Calculated properties

According to HSE06 hybrid DFT, a Bi–C defect pair (Bi(Si)–C(Si)) in c-elemental silicon (most stable configuration of each charge state) has a transition level above the valence band top at a hydrostatic volume change of -1.5% (+1/0) of 0.779 eV, a transition level above the valence band top at a hydrostatic volume change of +1.5% (+1/0) of 0.756 eV, a transition level above the valence band top at -2% biaxial strain in the (001) plane in the most favourable orientation (+1/0) of 0.676 eV, a transition level above the valence band top at +2% biaxial strain in the (001) plane in the most favourable orientation (+1/0) of 0.566 eV, a transition level above the valence band top at -1% strain under uniaxial stress along [110] in the most favourable orientation (+1/0) of 0.667 eV and a transition level above the valence band top at +1% strain under uniaxial stress along [110] in the most favourable orientation (+1/0) of 0.689 eV.
According to rev-vdW-DF2, subsurface interstitial Cl under the Si/Ti-terminated Ti5Si3(0001) surface (2.1 Cl atoms/nm², most stable site up to 2.15 Å deep) (remark: run without spin, though it may be magnetic) has a vibrational frequency of Cl in the fixed host (lowest of three modes) of 286 cm⁻¹, a vibrational frequency of Cl in the fixed host (middle of three modes) of 312 cm⁻¹ and a vibrational frequency of Cl in the fixed host (highest of three modes) of 313 cm⁻¹.
At the TASK level, a Ga-site vacancy close to the Al2O3/In0.5Ga0.5As(001) interface (As-terminated substrate) (in In0.5Ga0.5As, 8.4 Å off interface 2, lower face (001) of In0.5Ga0.5As terminated by As against Al2O3, bonded to 4 As) (remark: one site in one model; a metastable level in HSE06; the defect moves or rebonds away from this site; the same calculation in HSE06 missed its lab check) shows a transition level above valence band of In0.5Ga0.5As (0/-1) of 0.48 eV.
At the HSE06 on r2SCAN geometries level, an O atom (bonded to 1 In, 1 Ga and 2 Zn; 3.03 Å from the defect) at an O vacancy (charge 0; the missing O was bonded to 1 In, 1 Ga and 2 Zn; nearest metals In at 1.5 Å, Zn at 1.8 Å, Ga at 2.0 Å, Zn at 2.5 Å and Ga at 3.6 Å) in amorphous In-Ga-Zn oxide (In:Ga:Zn = 1:3:2) (remark: such values missed their lab check; a learned potential made the glass) shows a quadrupole coupling C_Q of ¹⁷O of 2.86 MHz.
According to r2SCAN on HSE06 geometries, the vanadium interstitial in zinc blende Si0.5Ge0.5 (F-43m) (an ordered alloy, charge +1, spin 2, about Td symmetry, nucleus: Si with 4 Ge at 2.40 Å, 9.91 Å from the atom with the most spin, mean of 12 alike) (remark: the ground state is unsure; a mean over unlike nuclei or directions) has a net spin on the atom (in its Voronoi cell) of 0.002 electrons.
At the r2SCAN meta-GGA level, an In atom (bonded to 6 O; to 5 O without the defect; 3.89 Å from the defect) at interstitial H (charge -1; as H on metal; nearest metals Ga at 1.6 Å, Ga at 1.9 Å, Zn at 3.1 Å, In at 3.1 Å and Ga at 3.4 Å) in amorphous In-Ga-Zn oxide (In:Ga:Zn = 2:1:2) (remark: such values missed their lab check, which had only other elements; a learned potential made the glass; usually not the lowest form at this charge; includes a lasting rearrangement of the glass) shows a quadrupole coupling C_Q of ¹¹⁵In of -144 MHz and a field-gradient asymmetry η of 0.64.
At the LAK on r2SCAN geometries level, Sn-doped BP (F-43m, 6.7×10²⁰ cm⁻³, 1.56% of B sites substituted) (without spin-orbit coupling, periodic arrangement of neutral dopant atoms, undoped bulk r2SCAN cell dimensions) (remark: not checked against measurements) shows a shift of the valence band edge on doping (aligned at the host's cores) of 0.017 eV, a spectral weight kept by the valence band edge of 96 %, a share of the valence band edge on Sn of 2.0 %, a shift of the conduction band edge on doping (aligned at the host's cores) of -0.067 eV, a spectral weight kept by the conduction band edge of 97 % and a share of the conduction band edge on Sn of 3.0 %.
At the HSE06-D3(BJ)//r2SCAN+rVV10 level, the reaction O-AlMe(OiPr)* + O3 → O-AlMe(OCMe2-OOOH)* (oxidant's insertion; following O-H* + AlMe2(OiPr) → O-AlMe(OiPr)* + CH4; the grafted Al is bonded to one O and one OH of the surface) on hydroxylated α-Al2O3(0001) with 15.3 bridging OH/nm² (slab model with a 1.37 nm² lateral cell) (remark: not checked against measurements; an electron probably moves on adsorption; its electronic state is in doubt; the surface has already gained unpaired spins) shows an adsorption energy before reaction (negative if bound) of -1.06 eV.
According to HSE06 hybrid DFT, a La–Cu defect pair (La(Hf)–Cu(i)) in monoclinic hafnium(IV) oxide (P21/c) (charge +1, spin 1/2, about C1 symmetry, nucleus: O with 1 Cu at 1.92 Å and 3 Hf at 2.13 to 2.21 Å, 1.92 Å from the atom with the most spin) has a principal ¹⁷O hyperfine value (smallest in size) of -23.6 MHz, a principal ¹⁷O hyperfine value (middle in size) of -23.9 MHz, a principal ¹⁷O hyperfine value (largest in size) of -74.4 MHz and a core-polarization part of the isotropic ¹⁷O hyperfine coupling of 13.4 MHz.
At the HSE06 on r2SCAN+rVV10 geometries level, planar-constrained hexagonal h-AlN with 8.33% of the cations replaced by In and 8.33% by Y (cell and ions relaxed to zero stress, single Al40In4Y4N48 SQS cell) (remark: this method missed its lab check) shows a theoretical band gap (counting any defect levels) of 3.6 eV.
At the HSE06 on r2SCAN geometries level, a Ga atom (bonded to 4 O; to 5 O without the defect; 2.22 Å from the defect) at an O vacancy holding one H (charge +1; as H on metal; the missing O was bonded to 3 Ga; nearest metals Ga at 1.9 Å, Ga at 2.2 Å, Ga at 2.2 Å, Ga at 3.2 Å and Ga at 3.4 Å) in amorphous Ga2O3 (remark: such values missed their lab check; a learned potential made the glass) shows a quadrupole coupling C_Q of ⁷¹Ga of 53.6 MHz.
According to HSE06 on r2SCAN+rVV10 geometries, calcium and molybdenum co-doped ZrO2, monoclinic P21/c polymorph, 6.25% and 6.25% of cation sites respectively (cell and ions relaxed to zero stress, single Zr28Ca2Mo2O64 SQS cell) (remark: not checked against measurements) has a theoretical band gap (counting any defect levels) of 3.2 eV.